{"formula": "BaPt2B2", "sg": "I4/mmm", "xc": "r2SCAN meta-GGA", "share of sunlight that a flat surface absorbs [%]": 51, "plasmonic quality −ε1/ε2 at 633 nm": 0.00, "reflectance at 633 nm [%]": 46, "transmittance of daylight through a film 10 nm thick [%]": 32, "contrast of the reflectance between polarisations at 633 nm [points]": 10}
{"formula": "antiperovskite Ti3AlC", "xc": "r2SCAN meta-GGA", "share of sunlight that a flat surface absorbs [%]": 50, "plasmonic quality −ε1/ε2 at 633 nm": 0.00, "reflectance at 633 nm [%]": 49, "transmittance of daylight through a film 10 nm thick [%]": 15, "contrast of the reflectance between polarisations at 633 nm [points]": 0, "ratio of the second-greatest to the greatest of the three principal plasma energies": 1}
{"formula": "orthorhombic Ca2CuZn", "sg": "#38", "xc": "r2SCAN meta-GGA", "share of sunlight that a flat surface absorbs [%]": 27, "plasmonic quality −ε1/ε2 at 555 nm": 1.03, "reflectance at 555 nm [%]": 67, "transmittance of daylight through a film 10 nm thick [%]": 44, "contrast of the reflectance between polarisations at 555 nm [points]": 24, "ratio of the second-greatest to the greatest of the three principal plasma energies": 0.79}
{"formula": "SrPd2Sb2", "sg": "P4/nmm", "xc": "r2SCAN meta-GGA", "share of sunlight that a flat surface absorbs [%]": 39, "plasmonic quality −ε1/ε2 at 633 nm": 0.87, "reflectance at 633 nm [%]": 62, "transmittance of daylight through a film 10 nm thick [%]": 57, "contrast of the reflectance between polarisations at 633 nm [points]": 4, "ratio of the second-greatest to the greatest of the three principal plasma energies": 1}
{"formula": "tetragonal BaMg5In2Te", "sg": "#139", "xc": "r2SCAN+rVV10", "share of sunlight that a flat surface absorbs [%]": 28, "plasmonic quality −ε1/ε2 at 633 nm": 0.74, "reflectance at 633 nm [%]": 75, "transmittance of daylight through a film 10 nm thick [%]": 18, "contrast of the reflectance between polarisations at 633 nm [points]": 3, "ratio of the second-greatest to the greatest of the three principal plasma energies": 1}
{"formula": "cubic LiRhIn2", "sg": "#225", "xc": "r2SCAN meta-GGA", "share of sunlight that a flat surface absorbs [%]": 34, "plasmonic quality −ε1/ε2 at 633 nm": 0.05, "reflectance at 633 nm [%]": 41, "transmittance of daylight through a film 10 nm thick [%]": 40, "contrast of the reflectance between polarisations at 633 nm [points]": 0, "ratio of the second-greatest to the greatest of the three principal plasma energies": 1}
{"formula": "SrMgGa3", "sg": "I-4m2", "xc": "r2SCAN meta-GGA", "share of sunlight that a flat surface absorbs [%]": 42, "plasmonic quality −ε1/ε2 at 300 nm": 0.94, "reflectance at 300 nm [%]": 65, "transmittance of daylight through a film 10 nm thick [%]": 17}
{"formula": "rhombohedral K2BaCu3As3", "sg": "#167", "xc": "r2SCAN+rVV10", "share of sunlight that a flat surface absorbs [%]": 58, "plasmonic quality −ε1/ε2 at 633 nm": 0.00, "reflectance at 633 nm [%]": 33, "transmittance of daylight through a film 10 nm thick [%]": 67, "contrast of the reflectance between polarisations at 633 nm [points]": 13, "ratio of the second-greatest to the greatest of the three principal plasma energies": 1}
{"formula": "Ca2Ru2Si", "sg": "Immm", "xc": "r2SCAN meta-GGA", "share of sunlight that a flat surface absorbs [%]": 46, "plasmonic quality −ε1/ε2 at 633 nm": 0.01, "reflectance at 633 nm [%]": 52, "transmittance of daylight through a film 10 nm thick [%]": 34, "contrast of the reflectance between polarisations at 633 nm [points]": 23, "ratio of the second-greatest to the greatest of the three principal plasma energies": 0.99}
{"formula": "SrIn2Sn", "sg": "P4/mmm", "xc": "r2SCAN meta-GGA", "share of sunlight that a flat surface absorbs [%]": 20, "plasmonic quality −ε1/ε2 at 532 nm": 1.32, "reflectance at 532 nm [%]": 76, "transmittance of daylight through a film 10 nm thick [%]": 25, "contrast of the reflectance between polarisations at 532 nm [points]": 1}
{"formula": "Sr3CaTl2N2", "sg": "Amm2", "xc": "r2SCAN meta-GGA", "share of sunlight that a flat surface absorbs [%]": 53, "plasmonic quality −ε1/ε2 at 633 nm": 0.00, "reflectance at 633 nm [%]": 45, "transmittance of daylight through a film 10 nm thick [%]": 50}
{"formula": "BaPtP", "sg": "P-6m2", "xc": "r2SCAN+rVV10", "share of sunlight that a flat surface absorbs [%]": 48, "plasmonic quality −ε1/ε2 at 633 nm": 0.70, "reflectance at 633 nm [%]": 57}
{"formula": "orthorhombic RbKSn4", "sg": "#44", "xc": "r2SCAN meta-GGA", "share of sunlight that a flat surface absorbs [%]": 54, "plasmonic quality −ε1/ε2 at 555 nm": 0.00, "reflectance at 555 nm [%]": 45, "transmittance of daylight through a film 10 nm thick [%]": 27, "contrast of the reflectance between polarisations at 555 nm [points]": 23, "ratio of the second-greatest to the greatest of the three principal plasma energies": 0.95}
{"formula": "C14 Laves phase MgZn2", "xc": "r2SCAN meta-GGA", "share of sunlight that a flat surface absorbs [%]": 23, "plasmonic quality −ε1/ε2 at 300 nm": 2.56, "reflectance at 300 nm [%]": 82, "transmittance of daylight through a film 10 nm thick [%]": 10, "contrast of the reflectance between polarisations at 300 nm [points]": 2}
{"formula": "PtSbS", "sg": "P213", "xc": "r2SCAN meta-GGA", "share of sunlight that a flat surface absorbs [%]": 53, "plasmonic quality −ε1/ε2 at 633 nm": 0.00, "reflectance at 633 nm [%]": 33}
{"formula": "PdIn2", "sg": "Fm-3m", "xc": "r2SCAN meta-GGA", "share of sunlight that a flat surface absorbs [%]": 22, "plasmonic quality −ε1/ε2 at 800 nm": 2.62, "reflectance at 800 nm [%]": 87, "transmittance of daylight through a film 10 nm thick [%]": 36}
{"formula": "TaRuSi", "sg": "Pnma", "xc": "r2SCAN meta-GGA", "share of sunlight that a flat surface absorbs [%]": 45, "plasmonic quality −ε1/ε2 at 633 nm": 0.00, "reflectance at 633 nm [%]": 53, "transmittance of daylight through a film 10 nm thick [%]": 18, "contrast of the reflectance between polarisations at 633 nm [points]": 1, "ratio of the second-greatest to the greatest of the three principal plasma energies": 0.79}
{"formula": "cubic YMgAu2", "sg": "#225", "xc": "r2SCAN meta-GGA", "share of sunlight that a flat surface absorbs [%]": 26, "plasmonic quality −ε1/ε2 at 633 nm": 1.78, "reflectance at 633 nm [%]": 75, "transmittance of daylight through a film 10 nm thick [%]": 53}
{"formula": "monoclinic YC", "sg": "#12", "xc": "r2SCAN+rVV10", "share of sunlight that a flat surface absorbs [%]": 50, "plasmonic quality −ε1/ε2 at 633 nm": 0.30, "reflectance at 633 nm [%]": 46, "transmittance of daylight through a film 10 nm thick [%]": 51, "contrast of the reflectance between polarisations at 633 nm [points]": 18, "mean ε2 of the transitions between bands from 800 to 2500 nm": 24.2}
{"formula": "triclinic Au9Cd2", "sg": "#2", "xc": "r2SCAN meta-GGA", "share of sunlight that a flat surface absorbs [%]": 17, "plasmonic quality −ε1/ε2 at 633 nm": 5.90, "reflectance at 633 nm [%]": 92, "transmittance of daylight through a film 10 nm thick [%]": 60, "contrast of the reflectance between polarisations at 633 nm [points]": 1, "ratio of the second-greatest to the greatest of the three principal plasma energies": 0.96}
{"formula": "orthorhombic Ti2Pd3", "sg": "#63", "xc": "r2SCAN meta-GGA", "share of sunlight that a flat surface absorbs [%]": 47, "plasmonic quality −ε1/ε2 at 633 nm": 0.00, "reflectance at 633 nm [%]": 46, "transmittance of daylight through a film 10 nm thick [%]": 23, "contrast of the reflectance between polarisations at 633 nm [points]": 9, "ratio of the second-greatest to the greatest of the three principal plasma energies": 0.95}
{"formula": "CaMgIn6", "sg": "P4/mmm", "xc": "r2SCAN meta-GGA", "share of sunlight that a flat surface absorbs [%]": 15, "plasmonic quality −ε1/ε2 at 532 nm": 2.47, "reflectance at 532 nm [%]": 86, "transmittance of daylight through a film 10 nm thick [%]": 19, "contrast of the reflectance between polarisations at 532 nm [points]": 0}
{"formula": "orthorhombic YAlC", "sg": "#63", "xc": "r2SCAN+rVV10", "share of sunlight that a flat surface absorbs [%]": 57, "plasmonic quality −ε1/ε2 at 633 nm": 0.00, "reflectance at 633 nm [%]": 40, "transmittance of daylight through a film 10 nm thick [%]": 33, "contrast of the reflectance between polarisations at 633 nm [points]": 4}
{"formula": "orthorhombic Y2Al", "sg": "#62", "xc": "r2SCAN meta-GGA", "share of sunlight that a flat surface absorbs [%]": 45, "plasmonic quality −ε1/ε2 at 300 nm": 0.39, "reflectance at 300 nm [%]": 49, "transmittance of daylight through a film 10 nm thick [%]": 27}
{"formula": "B2 PtAl", "xc": "r2SCAN meta-GGA", "share of sunlight that a flat surface absorbs [%]": 29, "plasmonic quality −ε1/ε2 at 633 nm": 0.54, "reflectance at 633 nm [%]": 51, "transmittance of daylight through a film 10 nm thick [%]": 41}
{"formula": "hexagonal MgIrB", "sg": "#180", "xc": "r2SCAN meta-GGA", "share of sunlight that a flat surface absorbs [%]": 54, "plasmonic quality −ε1/ε2 at 633 nm": 0.00, "reflectance at 633 nm [%]": 45, "transmittance of daylight through a film 10 nm thick [%]": 23, "contrast of the reflectance between polarisations at 633 nm [points]": 13, "ratio of the second-greatest to the greatest of the three principal plasma energies": 1}
{"formula": "hexagonal TaHg2In3Se2", "sg": "#187", "xc": "r2SCAN+rVV10", "share of sunlight that a flat surface absorbs [%]": 29, "plasmonic quality −ε1/ε2 at 633 nm": 0.43, "reflectance at 633 nm [%]": 72, "transmittance of daylight through a film 10 nm thick [%]": 19, "contrast of the reflectance between polarisations at 633 nm [points]": 0}
{"formula": "cubic PdAs", "sg": "#225", "xc": "r2SCAN meta-GGA", "share of sunlight that a flat surface absorbs [%]": 14, "plasmonic quality −ε1/ε2 at 532 nm": 3.78, "reflectance at 532 nm [%]": 88, "transmittance of daylight through a film 10 nm thick [%]": 39, "contrast of the reflectance between polarisations at 532 nm [points]": 0}
{"formula": "orthorhombic BaAl2Si2", "sg": "#63", "xc": "r2SCAN meta-GGA", "share of sunlight that a flat surface absorbs [%]": 53, "plasmonic quality −ε1/ε2 at 300 nm": 0.54, "reflectance at 300 nm [%]": 61, "transmittance of daylight through a film 10 nm thick [%]": 18, "contrast of the reflectance between polarisations at 300 nm [points]": 4}
{"formula": "tetragonal BaY2Bi4Te2", "sg": "#99", "xc": "r2SCAN meta-GGA", "share of sunlight that a flat surface absorbs [%]": 42, "plasmonic quality −ε1/ε2 at 633 nm": 0.00, "reflectance at 633 nm [%]": 51, "transmittance of daylight through a film 10 nm thick [%]": 52}
{"formula": "Cs4PdGa5", "sg": "I4mm", "xc": "r2SCAN meta-GGA", "share of sunlight that a flat surface absorbs [%]": 54, "plasmonic quality −ε1/ε2 at 633 nm": 0.08, "reflectance at 633 nm [%]": 55, "transmittance of daylight through a film 10 nm thick [%]": 31, "contrast of the reflectance between polarisations at 633 nm [points]": 2, "mean ε2 of the transitions between bands from 800 to 2500 nm": 9.0}
{"formula": "YGa2", "sg": "P6/mmm", "xc": "r2SCAN+rVV10", "share of sunlight that a flat surface absorbs [%]": 50, "plasmonic quality −ε1/ε2 at 633 nm": 0.00, "reflectance at 633 nm [%]": 49, "transmittance of daylight through a film 10 nm thick [%]": 27, "contrast of the reflectance between polarisations at 633 nm [points]": 8}